Computed values

formula  space group  case  method  remark  result
C3H3N7S3  P-1  at 3 GPa  PBEsol+D3  doubtful  hole effective mass (harmonic mean over directions) 2.731 mₑ
CoNi12Au3  P4/mmm  -  PBEsol  -  polycrystalline shear wave velocity 2.721 km s⁻¹; θ_D from the mean sound velocity 400.1 K